At the PBEsol+DMFT level, Fe5In [Cmmm, No. 65] shows a highest long-lived on-site d-electron moment in the paramagnetic (PM) phase of 2.317 μ_B and a largest instantaneous d-shell moment m_inst of 2.622 μ_B.